First-principles data

crystal & case & theory & remark & result \\
\hline
Si vacancy near the interface of nitrided SiO2 on the polar faces of 4H-SiC & 0.6 Å into the 4H-SiC from interface 1, the Si face, (0001), of 4H-SiC against nitrided SiO2, at a site bonded to 3 C + 1 N, Fermi level at the VBM of 4H-SiC, against Si & DFT-HSE06 & one site in one model; a broken-symmetry spin state; not checked against measurements & formation energy (charge -1) 9.85 eV \\
Si–C bond cleavage in the low-k organosilicate cluster model Si(OH)2F–CH3 by two HF molecules in aqueous solution & 3 additional explicit water molecules, 1 M preassociated etchant, associative pathway & r2SCAN-D4/SMD//B3LYP-D4 & this method missed its lab check & Gibbs energy of the product complex relative to the separated reactants (25 °C) -87.8 kJ/mol \\
S diffusion into the stepped Mo(321) surface & 1.8 S per nm², inward diffusion, most stable site on the surface to most stable site at 2.15–4.3 Å depth & rev-vdW-DF2 + harmonic transition-state theory & not checked against measurements; rough, as the saddle is mainly a motion of other atoms; the saddle leads to a state with a displaced host atom & log10 of the rate constant in s⁻¹ (200 °C) -57.6; log10 of the rate constant in s⁻¹ (300 °C) -45.4; log10 of the rate constant in s⁻¹ (400 °C) -36.8 \\
cubic boron nitride & magnesium atom occupying a boron lattice site paired with hydrogen at an interstitial site, defect charge -1, electron spin 1/2, point symmetry close to C_3v & DD-PBE0 on HSE06 geometries & this charge is never the stable one & net spin on all the B atoms 0.10 electrons; net spin on all the H atoms 0.51 electrons; net spin on all the Mg atoms 0.02 electrons; net spin on all the N atoms 0.37 electrons \\
interstitial H in non-crystalline Sn-Zn oxide of metal ratio Sn:Zn = 1:2 & Δμ = 0 relative to ½H2, EF = CBM, sample 5 with 154 atoms & HISS & a learned potential made the glass; not checked against measurements & formation energy at the most stable site (charge +1) -0.71 eV; formation energy at the most stable site (charge -1, counting only the hydride at -1) 0.13 eV \\
interstitial H near the interface of SiO2 on Si0.75Ge0.25(110) strained to Si & 1.3 Å into the amorphous SiO2 from interface 1, bonded to 1 O at charge +1, bonded to 1 Si at charge -1 & DFT-r2SCAN & one site in one model; its rebonding leaves an atom further out short of a bond; the same calculation in HSE06 missed its lab check & effective correlation energy U (charge 0) -0.19 eV \\
aqueous [Co(C3H4N2)2(H2O)4]³⁺ ion & octahedral, singlet, ligand bound by 2 ring N, protonated at ring N ×2; ligand, in any protonation state: imidazole & B3LYP-D4/C-PCM with 12 explicit outer waters & - & mean bond length from Co to the ligand's ring N 1.909 Å; mean bond length from Co to water 1.943 Å; number of hydrogen bonds donated to the outer waters 8; number of hydrogen bonds accepted from the outer waters 1 \\
clean tungsten (110) surface & ordered monolayer of the carboxylic acid C12H24O2 (R-COOH → RCOO* + ½ H2, R = undecyl), molecular coverage 4.72 nm⁻², 1 per periodic cell & optB88-vdW on rev-vdW-DF2 geometries & this kind of calculation missed its lab check; such changes were mostly too negative; noisy by about 0.05 eV; a carboxylate has bent over, and binds through its carbon too & change in work function on coating -1.00 eV \\